Simulation summary

Calculations on Ta2Ni3Ge(10-10) surface (#194) (4.2 Å film) with HSE06 hybrid DFT yield a theoretical Eg of 0.00 eV.
With SG4, we obtain for Pd replacing Rh in V4Rh4Co (#139) (1 in 12) an electronic density of states near the Fermi level (within about 0.4 eV) of 1.112 states/eV per atom.
With GGA-PBEsol, we obtain for MgZn4Se4Te (#8) an aggregate shear-wave velocity VS of 2.185 km/s and a Debye temperature from elastic constants of 251.9 K.
Calculations on NiAuSn2(1 0 0) surface (#59) (5.8 Å film) with HSE06 hybrid DFT (remark: doubtful: it includes the strain energy of another functional's geometry) yield a specific surface energy of 0.72 J/m².